Calculated properties

With CHGNet 0.3.0 (machine-learned potential), we obtain for a (110) slab of thortveitite-type Co2O7P2 (5.0 Å film) (remark: doubtful: the cell's symmetry or starting geometry may have kept it from a lower structure) a surface energy γ of 0.25 J m-2.
With PBEsol, we obtain for a (11-20) slab of AsCaHZn in R-3m (8.2 Å film) a surface energy γ of 0.73 J m-2.
Calculations on the (010) surface of PbSnSSe in Cm (12.6 Å film) with r2SCAN+SOC (remark: doubtful: it includes the strain energy of another functional's geometry) yield a surface energy γ of 0.12 J m-2.
With PET-MAD-S 1.6 (machine-learned potential), we obtain for a (010) slab of Ca2GeIn2Sr in Cmcm (11.7 Å film) a surface energy γ of 0.46 J m-2.
With r2SCAN, we obtain for a (100) slab of Ga2Hf2Ti in P4/mbm (10.4 Å film) a surface energy γ of 2.29 J m-2.
Calculations on a (001) slab of AlAu in P4/nmm (10.5 Å film) with r2SCAN yield a surface energy γ of 0.92 J m-2.
Calculations on a (100) slab of Cu2MoTi5 in I4/mmm (4.4 Å film) with PET-MAD-S 1.6 (machine-learned potential) yield a surface energy γ of 2.11 J m-2.
With HSE06, we obtain for a (101) slab of NiRu4Y5 in P4/mmm (13.2 Å film) (remark: doubtful: it includes the strain energy of another functional's geometry) a surface energy γ of 1.97 J m-2.
With PBEsol, we obtain for a (100) slab of Au4BaSr in Immm (9.5 Å film) a surface energy γ of 0.80 J m-2.
With PET-MAD-S 1.6 (machine-learned potential), we obtain for the (001) surface of LiCaSb in Pnma (4.1 Å film) a surface energy γ of 0.67 J m-2.
Calculations on a (100) slab of Co2PdTi2 in P4/mbm (6.7 Å film) with PET-OMat-S (machine-learned potential) yield a surface energy γ of 1.97 J m-2.
With PET-OMAD-S (machine-learned potential), we obtain for a (111) slab of vacancy-ordered double perovskite Cl6HfRb2 in Fm-3m (11.7 Å film) a surface energy γ of 0.04 J m-2.
Calculations on a (111) slab of Pt3Yb in Pm-3m (9.3 Å film) with r2SCAN+rVV10 (remark: doubtful: it includes the strain energy of another functional's geometry) yield a surface energy γ of 1.85 J m-2.
Calculations on a (11-20) slab of AuSb in R-3m (8.2 Å film) with PBEsol yield a surface energy γ of 0.60 J m-2.
Calculations on a (100) slab of IrSi2Y2 in P4/mbm (9.7 Å film) with r2SCAN yield a surface energy γ of 1.57 J m-2.
Calculations on a (101) slab of Al4CuRu in P4/mmm (10.0 Å film) with PBEsol yield a surface energy γ of 1.34 J m-2.
With HSE12s, we obtain for a (010) slab of Co4Ni in Immm (3.5 Å film) (remark: doubtful: it includes the strain energy of another functional's geometry) a surface energy γ of 1.42 J m-2.
Calculations on a (100) slab of TiVW in P4/nmm (9.3 Å film) with HSE06 (remark: doubtful: it includes the strain energy of another functional's geometry) yield a surface energy γ of 2.60 J m-2.
Calculations on a (100) slab of LiNaTe in Pnma (11.4 Å film) with vdW-DF2 (remark: doubtful: it includes the strain energy of another functional's geometry) yield a surface energy γ of 0.64 J m-2.
With r2SCAN, we obtain for a (11-20) slab of LaSr2Te3 in P-3m1 (9.2 Å film) a surface energy γ of 0.68 J m-2.
Calculations on a (001) slab of InNbO4 in C2/m (13.3 Å film) with r2SCAN yield a surface energy γ of 0.99 J m-2.
Calculations on a (001) slab of FePSe in P21/c (5.3 Å film) with PBEsol yield a surface energy γ of 0.94 J m-2.
Calculations on the (110) surface of Ti2NbIn in Fm-3m (9.2 Å film) with PET-OMAD-S (machine-learned potential) yield a surface energy γ of 1.71 J m-2.
Calculations on a (101) slab of Mn5Ta4V in P4/mmm (8.8 Å film) with PBEsol yield a surface energy γ of 3.72 J m-2.
With r2SCAN+SOC, we obtain for a (001) slab of Ca4Ir in I41/amd (4.0 Å film) (remark: doubtful: it includes the strain energy of another functional's geometry) a surface energy γ of 0.48 J m-2.
Calculations on the (010) surface of RbKN4 in C2/m (6.7 Å film) with HSE06 (remark: doubtful: it includes the strain energy of another functional's geometry) yield a surface energy γ of 0.21 J m-2.
Calculations on a (010) slab of BrHNa2O in P21/m (3.7 Å film) with HSE06 yield a surface energy γ of 0.23 J m-2.
With r2SCAN, we obtain for the (110) surface of Ti2TaZn in P4/mmm (6.8 Å film) (remark: doubtful: the cells may differ in a second way, such as a distortion that only some of them made, so their differences needn't come from the stated change) a surface energy γ of 2.12 J m-2.
With optPBE-vdW, we obtain for a (001) slab of Ni2YZn4 in P42/mnm (6.0 Å film) (remark: doubtful: it includes the strain energy of another functional's geometry) a surface energy γ of 1.36 J m-2.
With MACE-MPA-0 (machine-learned potential), we obtain for a (100) slab of C2TaZr in P4/nmm (9.6 Å film) a surface energy γ of 2.87 J m-2.
Calculations on a (11-20) slab of AgBPdPt in R3m (7.7 Å film) with r2SCAN yield a surface energy γ of 1.44 J m-2.
Calculations on a (100) slab of HgS2Zr in C2/c (15.5 Å film) with LDA (remark: doubtful: it includes the strain energy of another functional's geometry) yield a surface energy γ of 0.32 J m-2.